DFT results

| Compound | Symmetry | System | Theory | Remark | Result |
|---|---|---|---|---|---|
| ordered InSe<sub>0.25</sub>S<sub>0.75</sub> | Cm, monoclinic | biaxial ε<sub>∥</sub> = -0.5%, (100) plane | rVV10 | - | V/N 28.2 Å³/atom |
| Ba<sub>4</sub>Zr<sub>3</sub>PbO<sub>12</sub> | Im-3m, cubic | uniaxial strain ε = +1.6% along [111] | r2SCAN meta-GGA | without LO-TO splitting | highest phonon wavenumber at q = 0 (without LO–TO splitting) 752 cm^-1 |